Calculated properties

Compound & Symmetry & Method & Bulk modulus [GPa] \\
\hline
LaSi & Cmcm, no. 63 & r2SCAN meta-GGA & 66 \\